Simulation summary

αII-VO(PO4), (001)-oriented surface, O-terminated, with 4 O beneath; r2SCAN+rVV10; cleavage energy 26.2 meV/Å²; tensile surface stress averaged over directions 0.1 N/m
MnNb2Te6 (20-1) surface in C2/m, Te-terminated, with 2 Te beneath; r2SCAN+rVV10; cleavage energy 28.7 meV/Å²; tensile surface stress averaged over directions 0.7 N/m
SiAsSe3 (0001) surface in R-3, terminated by 3 Se, with Si beneath; r2SCAN+rVV10; cleavage energy 15.1 meV/Å²; tensile surface stress averaged over directions 0.0 N/m
Ta2PdSe6 (20-1) surface in C2/m, Se-terminated, with 2 Se beneath; r2SCAN+rVV10; cleavage energy 23.8 meV/Å²; tensile surface stress averaged over directions 0.2 N/m